r²SCAN run on cobalt aluminum boride (Co₈Al₃B₆) (#65) finished: E_form = -0.32 eV atom⁻¹
GGA-PBEsol run on ZrNiAl₅ intermetallic (#123) finished: volume = 16.0 Å^3/atom